{"compound": "rutile-type palladium(II) fluoride", "method": "PBE", "DOS at the Fermi level [states/eV per atom]": 0.788, "C11 [GPa]": 92.69, "C12 [GPa]": 78.79, "C13 [GPa]": 93.19, "C33 [GPa]": 163.3, "C44 [GPa]": -11.09}
{"compound": "YNbC₂", "space_group": "R3̄m", "method": "LDA+U", "DOS at the Fermi level [states/eV per atom]": 0.172, "⟨v_F⟩ [10⁵ m/s]": 5.072}
{"compound": "PtAg2Cu3", "space_group": "P4mm", "method": "PBEsol", "DOS at the Fermi level [states/eV per atom]": 0.303}
{"compound": "SnMoSe₂S₂", "space_group": "P6̄m2", "method": "PBE+D3(BJ)", "DOS at the Fermi level [states/eV per atom]": 0.295}
{"compound": "Ga₂STe₂", "space_group": "R3m", "method": "PBE+D3(BJ)", "DOS at the Fermi level [states/eV per atom]": 0.383}
{"compound": "NbMoS₄", "space_group": "P6̄m2", "system": "+1% equibiaxial strain in (0001)", "method": "WC", "DOS at the Fermi level [states/eV per atom]": 0.443}
{"compound": "Mo₂AlNi", "space_group": "Pmm2", "system": "pressurized to 8 GPa", "method": "PBE+rVV10L", "DOS at the Fermi level [states/eV per atom]": 1.075, "⟨v_F⟩ [10⁵ m/s]": 2.399}
{"compound": "BaCaTiNbO6", "space_group": "P4mm", "method": "PBEsol", "DOS at the Fermi level [states/eV per atom]": 0.212}
{"compound": "C54 niobium disilicide", "method": "r2SCAN", "DOS at the Fermi level [states/eV per atom]": 0.276}
{"compound": "LaYPt₄Ga₄", "space_group": "P4mm", "system": "pressurized to 8 GPa", "method": "PBEsol", "remark": "doubtful", "DOS at the Fermi level [states/eV per atom]": 0.583}
{"compound": "MgFeAu", "space_group": "Amm2", "system": "at 5 GPa", "method": "AM05", "DOS at the Fermi level [states/eV per atom]": 0.811, "near-E_F spin polarization [%]": -59.82, "highest spin magnetic moment among all atomic sites [μB]": 2.610}
{"compound": "PtSeTe", "space_group": "P3m1", "method": "LAK", "DOS at the Fermi level [states/eV per atom]": 0.289}
{"compound": "Sn₂CGe", "space_group": "R3m", "method": "revPBE", "DOS at the Fermi level [states/eV per atom]": 0.168}
{"compound": "WNbMo2", "space_group": "Fm-3m", "method": "PBEsol", "remark": "doubtful", "DOS at the Fermi level [states/eV per atom]": 0.450, "⟨v_F⟩ [10⁵ m/s]": 7.497}
{"compound": "WReO₆", "space_group": "P4/mmm", "system": "pressurized to 3 GPa", "method": "PBE", "DOS at the Fermi level [states/eV per atom]": 0.171}
{"compound": "fcc platinum", "method": "PBE", "DOS at the Fermi level [states/eV per atom]": 2.139, "⟨v_F⟩ [10⁵ m/s]": 3.835}